{"formula": "Th3Bi2As", "sg": "P-3m1, no. 164", "xc": "r2SCAN, intrinsic part, bands filled at 300 K", "r2SCAN spin Hall conductivity with spin polarization parallel to the spin current [ħ/e S/cm]": 191, "spin-Hall conductivity (SHC) at the r²SCAN level [ħ/e S/cm]": -28}
{"formula": "Hf4C3O", "sg": "Cmmm, no. 65", "xc": "r2SCAN, intrinsic part, bands filled at 300 K", "r2SCAN spin Hall conductivity with spin polarization parallel to the spin current [ħ/e S/cm]": 126, "spin-Hall conductivity (SHC) at the r²SCAN level [ħ/e S/cm]": -153}
{"formula": "YZr3Ir2", "sg": "Pmc21, no. 26", "xc": "r2SCAN, intrinsic part, bands filled at 300 K", "r2SCAN spin Hall conductivity with spin polarization parallel to the spin current [ħ/e S/cm]": 323, "spin-Hall conductivity (SHC) at the r²SCAN level [ħ/e S/cm]": 21}
{"formula": "MgSn2Sb2", "sg": "Cmc21, no. 36", "xc": "r2SCAN, intrinsic part, bands filled at 300 K", "r2SCAN spin Hall conductivity with spin polarization parallel to the spin current [ħ/e S/cm]": 75, "spin-Hall conductivity (SHC) at the r²SCAN level [ħ/e S/cm]": 156}
{"formula": "TiTe5", "sg": "Cmcm", "xc": "r2SCAN, intrinsic part, bands filled at 300 K", "r2SCAN spin Hall conductivity with spin polarization parallel to the spin current [ħ/e S/cm]": 107, "spin-Hall conductivity (SHC) at the r²SCAN level [ħ/e S/cm]": 80}
{"formula": "CdI2-type GeI2", "sg": "P-3m1, no. 164", "xc": "r2SCAN, intrinsic part, bands filled at 300 K", "r2SCAN spin Hall conductivity with spin polarization parallel to the spin current [ħ/e S/cm]": 1, "spin-Hall conductivity (SHC) at the r²SCAN level [ħ/e S/cm]": -6}
{"formula": "NbRu5", "sg": "Cmmm", "xc": "r2SCAN, intrinsic part, bands filled at 300 K", "r2SCAN spin Hall conductivity with spin polarization parallel to the spin current [ħ/e S/cm]": 157, "spin-Hall conductivity (SHC) at the r²SCAN level [ħ/e S/cm]": 189}
{"formula": "Cs2AuHg", "sg": "Amm2, no. 38", "xc": "r2SCAN, intrinsic part, bands filled at 300 K", "r2SCAN spin Hall conductivity with spin polarization parallel to the spin current [ħ/e S/cm]": 144, "spin-Hall conductivity (SHC) at the r²SCAN level [ħ/e S/cm]": -109}
{"formula": "Nb6PdGa", "sg": "Pm-3", "xc": "r2SCAN, intrinsic part, bands filled at 300 K", "remark": "without its moments", "r2SCAN spin Hall conductivity with spin polarization parallel to the spin current [ħ/e S/cm]": 36, "spin-Hall conductivity (SHC) at the r²SCAN level [ħ/e S/cm]": -408}
{"formula": "Y3C2", "sg": "P-3m1, no. 164", "xc": "r2SCAN, intrinsic part, bands filled at 300 K", "r2SCAN spin Hall conductivity with spin polarization parallel to the spin current [ħ/e S/cm]": 2, "spin-Hall conductivity (SHC) at the r²SCAN level [ħ/e S/cm]": 3}
{"formula": "YHf2N3", "sg": "P-3m1, no. 164", "xc": "r2SCAN, intrinsic part, bands filled at 300 K", "r2SCAN spin Hall conductivity with spin polarization parallel to the spin current [ħ/e S/cm]": 104, "spin-Hall conductivity (SHC) at the r²SCAN level [ħ/e S/cm]": 34}
{"formula": "ThAl4C4", "sg": "I4/m", "xc": "r2SCAN, intrinsic part, bands filled at 300 K", "r2SCAN spin Hall conductivity with spin polarization parallel to the spin current [ħ/e S/cm]": 0, "spin-Hall conductivity (SHC) at the r²SCAN level [ħ/e S/cm]": 11}
{"formula": "NiPtGe2", "sg": "P21/m", "xc": "r2SCAN, intrinsic part, bands filled at 300 K", "r2SCAN spin Hall conductivity with spin polarization parallel to the spin current [ħ/e S/cm]": 203, "spin-Hall conductivity (SHC) at the r²SCAN level [ħ/e S/cm]": 122}
{"formula": "HfMoN", "sg": "P4/nmm, no. 129", "xc": "r2SCAN, intrinsic part, bands filled at 300 K", "r2SCAN spin Hall conductivity with spin polarization parallel to the spin current [ħ/e S/cm]": 59, "spin-Hall conductivity (SHC) at the r²SCAN level [ħ/e S/cm]": -64}
{"formula": "HfZnAl", "sg": "Imma", "xc": "r2SCAN, intrinsic part, bands filled at 300 K", "remark": "without its moments", "r2SCAN spin Hall conductivity with spin polarization parallel to the spin current [ħ/e S/cm]": 69, "spin-Hall conductivity (SHC) at the r²SCAN level [ħ/e S/cm]": 13}
{"formula": "Hf2Bi", "sg": "C2/m", "xc": "r2SCAN, intrinsic part, bands filled at 300 K", "r2SCAN spin Hall conductivity with spin polarization parallel to the spin current [ħ/e S/cm]": 307, "spin-Hall conductivity (SHC) at the r²SCAN level [ħ/e S/cm]": -382}
{"formula": "YZr3N4", "sg": "Pm-3m, no. 221", "xc": "r2SCAN, intrinsic part, bands filled at 300 K", "r2SCAN spin Hall conductivity with spin polarization parallel to the spin current [ħ/e S/cm]": 0, "spin-Hall conductivity (SHC) at the r²SCAN level [ħ/e S/cm]": -32}
{"formula": "PbSe", "sg": "Pm-3m", "xc": "r2SCAN, intrinsic part, bands filled at 300 K", "r2SCAN spin Hall conductivity with spin polarization parallel to the spin current [ħ/e S/cm]": 0, "spin-Hall conductivity (SHC) at the r²SCAN level [ħ/e S/cm]": -13}
{"formula": "Hf3PbN", "sg": "Cmcm", "xc": "r2SCAN, intrinsic part, bands filled at 300 K", "r2SCAN spin Hall conductivity with spin polarization parallel to the spin current [ħ/e S/cm]": 169, "spin-Hall conductivity (SHC) at the r²SCAN level [ħ/e S/cm]": -661}
{"formula": "Hf3SiC2", "sg": "P63/mmc", "xc": "r2SCAN, intrinsic part, bands filled at 300 K", "r2SCAN spin Hall conductivity with spin polarization parallel to the spin current [ħ/e S/cm]": 85, "spin-Hall conductivity (SHC) at the r²SCAN level [ħ/e S/cm]": -338}
{"formula": "Pd3Se2", "sg": "R32, no. 155", "xc": "r2SCAN, intrinsic part, bands filled at 300 K", "r2SCAN spin Hall conductivity with spin polarization parallel to the spin current [ħ/e S/cm]": 116, "spin-Hall conductivity (SHC) at the r²SCAN level [ħ/e S/cm]": 221}
{"formula": "TaPtSi", "sg": "Pnma, no. 62", "xc": "r2SCAN, intrinsic part, bands filled at 300 K", "r2SCAN spin Hall conductivity with spin polarization parallel to the spin current [ħ/e S/cm]": 140, "spin-Hall conductivity (SHC) at the r²SCAN level [ħ/e S/cm]": 121}
{"formula": "Hf3BeN", "sg": "Cmcm, no. 63", "xc": "r2SCAN, intrinsic part, bands filled at 300 K", "r2SCAN spin Hall conductivity with spin polarization parallel to the spin current [ħ/e S/cm]": 152, "spin-Hall conductivity (SHC) at the r²SCAN level [ħ/e S/cm]": -98}
{"formula": "Hf6CN5", "sg": "C2/m, no. 12", "xc": "r2SCAN, intrinsic part, bands filled at 300 K", "r2SCAN spin Hall conductivity with spin polarization parallel to the spin current [ħ/e S/cm]": 77, "spin-Hall conductivity (SHC) at the r²SCAN level [ħ/e S/cm]": -122}